Simulation summary

crystal & space group & system & theory & volume [Å³ per atom] \\
\hline
Cr1 Ti4 & No. 87 & biaxially strained by +3% in the (001) plane & DFT-PBEsol & 16.0 \\